Calculated properties

Task: estimate the PBEsol result for 6 µm of 2H-BN, doped to 1e16 cm⁻³.
Answer: formation energy relative to the binaries 16.4 meV atom⁻¹

Q: What does PBEsol give for −2%-strained Ga2In2AsSb3?
A: The formation energy relative to the binaries is 44.0 meV atom⁻¹.

Task: estimate the PBEsol result for a 10 µm thick, 1×10¹⁶ cm⁻³ doped wurtzite AlGaN2 drift region.
Answer: formation energy relative to the binaries 7.9 meV atom⁻¹

Task: estimate the PBEsol result for a 20 µm film of 4H-polytype BP doped to 4 × 10¹⁵ per cm³.
Answer: formation energy relative to the binaries 2.0 meV atom⁻¹

Task: estimate the PBEsol result for 1e15 cm⁻³ doped Ga2AsP of thickness 0.9 µm.
Answer: formation energy relative to the binaries 8.4 meV atom⁻¹

Q: What does PBEsol give for 1e15 cm⁻³ doped InP of thickness 0.7 µm?
A: The formation energy relative to the binaries is 0.0 meV atom⁻¹.

Q: What does PBEsol give for 7 µm of 2H-AlN, doped to 1e16 cm⁻³?
A: The formation energy relative to the binaries is 0.0 meV atom⁻¹.

Task: estimate the PBEsol result for 20 µm of 3C-BN, doped to 4e15 cm⁻³.
Answer: formation energy relative to the binaries 0.0 meV atom⁻¹

Q: What does PBEsol give for InAs?
A: The formation energy relative to the binaries is 0.0 meV atom⁻¹.

Q: What does PBEsol give for 1e15 cm⁻³ doped In2AsP of thickness 0.7 µm?
A: The formation energy relative to the binaries is 5.9 meV atom⁻¹.

Task: estimate the PBEsol result for AlIn3PSb3 at +1% strain.
Answer: formation energy relative to the binaries 104 meV atom⁻¹

Task: estimate the PBEsol result for 1e15 cm⁻³ doped Al3GaSb4 of thickness 1.55 µm.
Answer: formation energy relative to the binaries 3.1 meV atom⁻¹

Q: What does PBEsol give for a 20 µm, 9×10¹⁵ cm⁻³ doped 3C-AlGa3N4 drift region?
A: The formation energy relative to the binaries is 11.9 meV atom⁻¹.

Q: What does PBEsol give for a 10 µm, 2×10¹⁵ cm⁻³ doped 3C-AlN drift region?
A: The formation energy relative to the binaries is 22.7 meV atom⁻¹.

Task: estimate the PBEsol result for +1.8%-strained Ga3InAs4.
Answer: formation energy relative to the binaries 17.3 meV atom⁻¹

Q: What does PBEsol give for 1e15 cm⁻³ doped AlGaAs2 of thickness 1.6 µm?
A: The formation energy relative to the binaries is 4.4 meV atom⁻¹.

Q: What does PBEsol give for 0.8 µm of Ga3InP4, doped to 1e16 cm⁻³?
A: The formation energy relative to the binaries is 21.0 meV atom⁻¹.

Task: estimate the PBEsol result for 0.8 µm of AlGaP2, doped to 1e16 cm⁻³.
Answer: formation energy relative to the binaries 4.2 meV atom⁻¹

Task: estimate the PBEsol result for 2 µm of GaP, doped to 1e15 cm⁻³.
Answer: formation energy relative to the binaries 0.0 meV atom⁻¹

Q: What does PBEsol give for −1.7%-strained Ga3InSb4?
A: The formation energy relative to the binaries is 13.3 meV atom⁻¹.

Q: What does PBEsol give for 1e15 cm⁻³ doped Ga4P3Sb of thickness 0.8 µm?
A: The formation energy relative to the binaries is 60.5 meV atom⁻¹.

Task: estimate the PBEsol result for 1e15 cm⁻³ doped Al3InP4 of thickness 1.25 µm.
Answer: formation energy relative to the binaries 8.6 meV atom⁻¹

Q: What does PBEsol give for GaIn3As4 at +2% strain?
A: The formation energy relative to the binaries is 13.2 meV atom⁻¹.

Q: What does PBEsol give for 10 µm of 3C-SiC, doped to 7e15 cm⁻³?
A: The formation energy relative to the binaries is 0.0 meV atom⁻¹.

Task: estimate the PBEsol result for a 10-µm 4H-Ga3InN4 drift region doped at 1×10^16 cm^-3.
Answer: formation energy relative to the binaries 63.5 meV atom⁻¹

Q: What does PBEsol give for −0.8%-strained GaIn3Sb4?
A: The formation energy relative to the binaries is 10.3 meV atom⁻¹.

Q: What does PBEsol give for 0.8 µm of Al3GaP4, doped to 1e15 cm⁻³?
A: The formation energy relative to the binaries is 3.1 meV atom⁻¹.

Task: estimate the PBEsol result for 1 µm of AlGa3As2P2, doped to 1e15 cm⁻³.
Answer: formation energy relative to the binaries 17.3 meV atom⁻¹

Q: What does PBEsol give for a 8 µm thick, 1×10¹⁶ cm⁻³ doped wurtzite Al2GaInN4 drift region?
A: The formation energy relative to the binaries is 67.5 meV atom⁻¹.

Task: estimate the PBEsol result for GaInSb2 at −1.2% strain.
Answer: formation energy relative to the binaries 15.6 meV atom⁻¹

Q: What does PBEsol give for Ga2AsSb?
A: The formation energy relative to the binaries is 31.5 meV atom⁻¹.

Q: What does PBEsol give for 20 µm of 3C-Al3InN4, doped to 2e15 cm⁻³?
A: The formation energy relative to the binaries is 68.5 meV atom⁻¹.